First-principles data

When hexagonal GaCaGe(0001) (P6₃/mmc, #194) (Ga-terminated, with Ge beneath) is calculated with r2SCAN, the electron work function is 4.35 eV.
When orthorhombic AlZn₂La(110) (Cmcm, #63) (La-terminated, with Al beneath) is calculated with r2SCAN, the electron work function is 3.10 eV.
When monoclinic NbSc₂(001) (C2/m, #12) (Sc-terminated, with Sc beneath) is calculated with r2SCAN, the electron work function is 3.64 eV.
When cubic Al₇Sr₆O₁₆(211) (I4̄3d, #220) (O-terminated, with O and Sr beneath) is calculated with r2SCAN, the electron work function is 2.46 eV.
We ran r2SCAN on cubic Tc₇U₄Si₆(100) (Im3̄m, #229) (U₄Tc₂-terminated, with Si beneath) and found that its electron work function is 3.39 eV.
When the (011) surface of SrRh2O4 (Pmmn) (ending in half a plane of Rh over 2 O and Sr) is calculated with r2SCAN, the electron work function is 4.37 eV.
When cubic AlY₃N(111) (Pm3̄m, #221) (Y₃Al-terminated, with N beneath) is calculated with r2SCAN, the electron work function is 3.61 eV.
When cubic TaCs₂Cl₆(111) (Fm3̄m, #225) (Cs-terminated, with 3 Cl beneath) is calculated with r2SCAN+rVV10, the electron work function is 3.68 eV.
When rhombohedral Pb₂Pd₃Se₂(101̄1) (R3̄m, #166) (terminated by half a layer of PdPb, with Se beneath) is calculated with r2SCAN, the electron work function is 4.57 eV.
When orthorhombic Sn₂Li₇(110) (Cmmm, #65) (Li-terminated, with Li and Sn beneath) is calculated with r2SCAN, the electron work function is 2.98 eV.
When the (1-12) surface of La4Co3MnO12 (P-1) (ending in 4 O over O) is calculated with r2SCAN, the electron work function is 4.89 eV.
We ran r2SCAN on tetragonal Al₈Cu₄U(100) (I4/mmm, #139) (UAl₄-terminated, with Al beneath) and found that its electron work function is 3.86 eV.
When rhombohedral AlZn₃Nb₂(0001) (R3̄m, #166) (terminated by 3 Zn, with Nb beneath) is calculated with r2SCAN, the electron work function is 4.58 eV.
We ran r2SCAN on the (100) surface of Nb5MoSn2 (P-4m2) (ending in Nb over NbMoSn) and found that its electron work function is 3.59 eV.
We ran r2SCAN on trigonal Al₂MgSi₂(101̄1) (P3̄m1, #164) (Al-terminated, with Si beneath) and found that its electron work function is 3.86 eV.
When orthorhombic dichromium carbide(111) (Pbcn, #60) (Cr-terminated, with Cr and Cr beneath) is calculated with r2SCAN, the electron work function is 3.76 eV.
We ran r2SCAN on monoclinic CuRhS₂O₈(001) (C2/m, #12) (terminated by half a layer of Cu, with O beneath) and found that its electron work function is 5.45 eV.
When B2 ruthenium monoaluminide(100) (Al-terminated, with Ru beneath) is calculated with r2SCAN, the electron work function is 3.18 eV.
When monoclinic IrCo₂(001) (Cm, #8) (Ir-terminated, with Co and Co beneath) is calculated with r2SCAN, the electron work function is 5.04 eV.
We ran r2SCAN on trigonal Zn₂Cu₂Eu₃P₄(0001) (P3̄m1, #164) (Zn-terminated, with P beneath) and found that its electron work function is 3.90 eV.
We ran r2SCAN on hexagonal Au₂AgMg₃Y₃(112̄1) (P6̄2m, #189) (terminated by half a layer of MgAg, with 2 Au beneath) and found that its electron work function is 3.56 eV.
When tetragonal Ga₂IrSc₃(001) (P4/mmm, #123) (Sc-terminated, with Ir beneath) is calculated with r2SCAN, the electron work function is 3.26 eV.
When trigonal Ta₆CN₂(101̄0) (P3̄1m, #162) (Ta₂N-terminated, with Ta₂C beneath) is calculated with r2SCAN, the electron work function is 3.91 eV.
We ran r2SCAN on the (0001) surface of CeB2C (R-3m) (ending in Ce over B6C3) and found that its electron work function is 1.44 eV.